## AlN (0001) face with adsorbed fluorine (F/top-layer Al atomic ratio = 0.75), surface Al atom (bonded to 3 N, and to F of the adsorbate; 1.7 Å below the adsorbate-free surface's top heavy atom) beside reacted CF2 (split into C (on Al and N) and 2 × F (on Al)), coverage 1.00 × 10¹⁴ cm⁻²
HSE06 ΔSCF on r²SCAN+rVV10 geometries results
remark: its lab check passed, but had no case like this; the slab has an unscreened polarization field; the slab's own field lowers the top's lines by roughly 0.55 eV against the substrate's; other products may be lower
core-level Al 2p3/2 binding-energy shift (relative to the substrate's own line): -0.06 eV

## hafnia (HfO2) (Pca21, No. 29), lanthanum-for-hafnium substitution, charge 0, spin 1/2, about C1 symmetry, nucleus: La with 8 O at 2.29 to 2.97 Å, part of the defect, 2.32 Å from the atom with the most spin
HSE06 hybrid DFT results
remark: a lower, rearranged state exists; the electron may be partly the host's own
net spin on the atom (in its Voronoi cell): 0.031 electrons
net s spin on the atom (in its PAW sphere): 0.004 electrons
net p spin on the atom (in its PAW sphere): 0.020 electrons
net d spin on the atom (in its PAW sphere): 0.006 electrons
net f spin on the atom (in its PAW sphere): 0.005 electrons

## α-cristobalite SiO2(101) with 4.9 single silanols per nm², C atom (in a molecule with no bond to the surface; bonded to 3 H and Si; one of 3 alike) of intact adsorbed SiMe3(NH2), coverage 0.61 per nm²
r²SCAN ΔSCF on r²SCAN+rVV10 geometries results
remark: its lab check passed, but had no case like this
core-level C 1s binding energy (from the vacuum level of the adsorbate-free surface, calibrated to one measured line): 289.74 eV

## clean (110) surface of tungsten, Cl atom (bonded to Si) of intact adsorbed Si(nPr)Cl3, coverage 0.88 × 10¹⁴ cm⁻²
PBEsol ΔSCF on r²SCAN+rVV10 geometries results
remark: its lab check passed, but had no case like this; at best metastable, as a reacted form is lower; a charge-transfer final state, so the main line may lie higher
core-level Cl 2p3/2 binding energy (from the Fermi level, calibrated to one measured line): 200.51 eV

## MgZnO2 (Pmc21), Cl on O's site, an ordered alloy, on the 2a site with 2 Mg + 2 Zn neighbours at a mean 1.98 Å
HSE06 hybrid DFT results
distance from the Cl atom to its nearest neighbour, Mg (charge +1): 2.37 Å
displacement of the Cl atom from the lattice site (charge +1): 0.11 Å

## (0001)-oriented α-phase Al2O3 (initially adsorbate-free) with 2 Cl substituted per O removed, at 2.9 O removed per nm², surface unit cell of 1.37 nm²
HSE06//r²SCAN+rVV10 results
remark: a rebuilt layer, which a real surface needn't reach
highest occupied level of the slab's upper half (relative to vacuum): -8.42 eV
lowest unoccupied level of the slab's upper half (relative to vacuum): -2.60 eV

## 4H-silicon carbide, fluorine–carbon defect pair (F_i–C_Si), h configuration on the Si sublattice, M(q = +1) = 0 μ_B, M(q = 0) = 1 μ_B
HISS results
remark: one charge is never the lowest (negative U); such barriers missed their lab check, and real ones can be far lower
Marcus capture barrier (electron capture at charge +1): 0.25 eV
classical capture barrier from the configuration-coordinate curves (hole capture at charge 0): 1.04 eV
Marcus capture barrier (hole capture at charge 0): 0.63 eV

## bare Ru(0001), band of the bend of CH bonded to two C and two Ru (mixed with the skeletal bend at CH bonded to two C and two Ru; bend of CH bonded to two C and Ru; the lower in wavenumber of 2 such; one mode per cell) at the reacting site after the step RuCp2 → Ru(C5H5)* + C5H5*, 1.0 nm² cell
rev-vdW-DF2 results
remark: such values missed their lab check in r2SCAN+rVV10; the product may have lower forms
harmonic wavenumber: 760 cm-1

## N-doped Pca2₁ ZrO2 with N substituting on 3.12% of the anion sublattice and compensating O vacancies on 1.56% of O sites, sharing the in-plane lattice of the polar phase's (001) film at 0% biaxial strain, in the orientation where its own energy is lowest, Zr32O61N2 computational cell
DFT-LDA results
remark: not checked against measurements
energy relative to the polar Pca21 film: 0.0 meV per formula unit

## β-PbF2 (111) surface, ligand transfer F* + SiCl2(CH3)2 → Cl* + SiFCl(CH3)2, which hands Cl to a top Pb atom (originally bonded to 7 F), surface unit cell of 1.35 nm²
HSE06-D3(BJ)//r²SCAN+rVV10 results
remark: r2SCAN+rVV10 missed its lab check on barriers; a barrierless path may exist; a lower path may exist
activation barrier (from the start of the path): 0.26 eV
transition-state energy (relative to the separated reactants): -0.26 eV

## clean (111) surface of iridium, C atom (in C2H5N; bonded to 2 H and N, and to Ir of the surface) of the adsorbed product of the step NMe2* → MeN=CH2* + H* (earlier: NMe2 is adsorbed alone), coverage 0.98 × 10¹⁴ cm⁻²
r²SCAN+rVV10 results
remark: the product may have lower forms
shortest bond length C-H: 1.09 Å
longest bond length C-H: 1.10 Å
bond length C-N: 1.46 Å
bond length C-Ir (to the surface): 2.08 Å
height above the adsorbate-free surface's top heavy atom: 2.0 Å

## rearranged form of fluorinated wurtzite ZnO(10-10), with F, recoil ejection of ZnF from the surface, kick along the outward normal to the group ZnF as a whole with ligands that it shared with its neighbours, which has 3 Zn-F, 1 Zn-O and 1 F-Zn bonds to the surface and whose Zn lies 1.34 Å below the highest atom, 1.34 nm² cell at 0 K, one trajectory after a recoil of 6.119 eV, the departing fragment being the kicked atoms with any ligands that hung on them, less any that have broken away
r²SCAN molecular dynamics results
remark: may be off, as the trajectory didn't conserve energy well
rise of the departing fragment (at 15.28 fs): 0.55 Å
rise of the departing fragment (at 32.36 fs): 1.05 Å
rise of the departing fragment (at 53.36 fs): 1.57 Å
rise of the departing fragment (at 74.36 fs): 2.01 Å
rise of the departing fragment (at 104.36 fs): 2.54 Å
rise of the departing fragment (at 146.36 fs): 3.02 Å

## Cl_Si at the coincidence-site-lattice interface between Si-terminated CoSi2(111) and bcc Ta(110), solute replaces Si, solute–interface distance 2.5 Å, concentration 1 atom per 1.22 nm², surface meshes matched 5:8, azimuthal rotation 24.7°, epitaxial strains in Ta of 0.5% and -1.5%
r2SCAN meta-GGA results
remark: not checked against measurements; an idealized interface, with no sites tried inside the Ta
segregation energy from a substitutional site in bulk CoSi2 (negative if bound): 0.22 eV

## CuCl(110), ligand transfer Cl* + HCOOH → HCOO* + HCl, which hands HCOO to a top Cu atom (originally bonded to 3 Cl), 1.60 nm² cell
r²SCAN+rVV10 results
remark: the whole slab distorted, so it may not be the real surface
length of the new O-Cu bond in the product: 2.13 Å

## aqueous [Au(NO3)2]⁻, linear, singlet, ligand bound by 2 O; ligand, in any protonation state: nitrate
ωB97M-V/SMD//B3LYP-D4 with no outer waters results
intrinsic atomic orbital charge on Au: 0.57 e
mean intrinsic atomic orbital charge per NO3 ligand: -0.79 e

## GaN(10-10) surface with one NH2 on every surface Ga atom and one H on every surface N atom, etch step *Ga + *NH2 + HF(g) + HF(g) → *Ga-F + HF(g) + NH3(g) (HF turning NH2 into NH3, with a second HF as the proton's relay), 0.99 nm² supercell
r²SCAN+rVV10 results
remark: the saddle covers only a later part of the step; the saddle covers only part of the step
Ga-F distance at the transition state (a bond that the reaction forms): 1.95 Å
F-H distance at the transition state (a bond that the reaction forms): 0.97 Å
N-H distance at the transition state (a bond that the reaction forms): 1.02 Å
F-H distance at the transition state (a bond that the reaction breaks, shorter of two): 1.44 Å
F-H distance at the transition state (a bond that the reaction breaks, longer of two): 2.30 Å
N-Ga distance at the transition state (a bond that the reaction breaks): 2.42 Å